Calculated properties

tetragonal F7Fe2K in I4/mmm was studied in DFT-PBE, where its magnetization M equals 0.0 μB/atom.

Within DFT (r2SCAN), tetragonal Ba4Bi2Pb in I-42d is found to have a magnetization M of 0.0 μB/atom.

CaPt3Ge2 in Imma was studied in DFT (r2SCAN), where its magnetization M equals 0.0 μB/atom.

rhombohedral Li4NiSi2Y in R-3m was studied in DFT-PBE, where its magnetization M equals 0.0 μB/atom.

triclinic Bi4Co3MnO12 in P1 was studied in DFT (r2SCAN), where its magnetization M equals 0.0 μB/atom.

Within DFT (r2SCAN), tetragonal C2Ge2Mn3Th2 in I4/mmm is found to have a magnetization M of 0.0 μB/atom.

orthorhombic CoK2S2 in Ibam was studied in DFT-PBE, where its magnetization M equals 0.0 μB/atom.

triclinic ferrous oxide in P-1 was studied in r2SCAN+U, where its magnetization M equals 0.1 μB/atom.